Simulation summary

crystal & symmetry & system & functional & result & expt. \\
\hline
orthorhombic V2O5 (vanadium pentoxide) & Pnma, no. 62 & - & r2SCAN meta-GGA & formation energy -2.5 eV/atom & V2O5 (Pmmn): formation enthalpy -373 kcal/mol (298 K) \\
tetragonal Th2Al & I4/mcm, no. 140 & (3 1 0) surface & r2SCAN meta-GGA & work function 3.4 eV & - \\
monoclinic Y2Si2O7 (yttrium disilicate) & P21/c, no. 14 & - & a search for hops corrected in HSE06 (with a learned potential, which alone relaxed some or all structures) & migration barrier for interstitial Cu along the easiest path, by HSE06 0.644 eV & - \\
orthorhombic Gd2Mo3O12 (gadolinium molybdate) & Pba2, no. 32 & - & r2SCAN meta-GGA & bulk modulus 43 GPa & - \\
orthorhombic ScInO3 & Ibca, no. 73 & - & r2SCAN meta-GGA & binding energy of a hydrogen-like donor 37.9 meV; orbital radius of a hydrogen-like donor 14.3 Å; static permittivity that screens a point charge 13.2 & - \\
cubic PdAlSn & F-43m, no. 216 & - & r2SCAN meta-GGA & magnetic moment 0.0 μB/atom & - \\
tetragonal Mg2Ag5Ga3 & P4/mmm, no. 123 & (1 1 1) surface & r2SCAN meta-GGA & surface energy 0.7 J/m2 & - \\
CaPd2P2 & I4/mmm & (112) surface & r2SCAN meta-GGA & adsorption energy of H by r2SCAN -0.32 eV; adsorption energy of CO by r2SCAN -1.171 eV; adsorption energy of H less that of CO by r2SCAN 0.85 eV & - \\
AlGeTe3 & P-31m & - & r2SCAN meta-GGA & density 5.11 g/cm³; energy above competing phases 3 meV/atom; cohesive energy 3.16 eV/atom & - \\
LiInAl4S8 & F-43m & (100) surface & r2SCAN meta-GGA & surface energy 0.4 J/m2 & - \\
monoclinic IrSi7O16 & C2, no. 5 & - & HSE06 hybrid DFT & calculated least direct gap 3.44 eV & - \\
tetragonal CuInSnSe4 & I-4, no. 82 & - & HSE06+D3 & formation energy -0.5 eV/atom & - \\